compound & method & energy change on swapping places with a surface atom [eV] \\
\hline
a single Si adatom on Au(111) & r²SCAN+rVV10 & 0.108 \\
a single Ag adatom on Rh(110) & PBEsol & 0.634 \\